At the DFT-PBE level, C5Si4Sn [R3m, no. 160] ([1-100]–[0001] shear strain: +6.75%) shows a mean electron effective mass of 0.40 electron masses.
At the DFT-PBEsol level, lisitsynite (BKO6Si2) (uniaxial [001] strain of -3%) shows a mean electron effective mass of 0.52 electron masses.
At the DFT-PBEsol level, GaAl2N3 [Cm] (on the lattice of InAl2N3) shows a mean electron effective mass of 0.21 electron masses.
According to WC, Br3CsCu2 [Cmcm, no. 63] (keeping the CsCu2Cl3 lattice) (remark: doubtful: it relaxed to a cell whose proportions differ from the given one's by over 8%) has a mean electron effective mass of 0.30 electron masses.
At the rSCAN level, AlGaO6Sc2 [Cm, no. 8] (+1.2% biaxial strain parallel to (010)) shows a mean electron effective mass of 0.59 electron masses.
According to DFT-PBE, AlGa2N4Sc [P-42m, no. 111] ((001)-plane biaxial strain: +1%, cell clamped out of plane) has a mean electron effective mass of 0.27 electron masses.
At the PW91 level, AgLiNbO6Ta [R3, no. 146] shows a mean electron effective mass of 1.40 electron masses.
According to DFT-PBE, Cr2K3O8Rb [P-3m1, no. 164] (remark: doubtful) has a mean electron effective mass of 4.00 electron masses.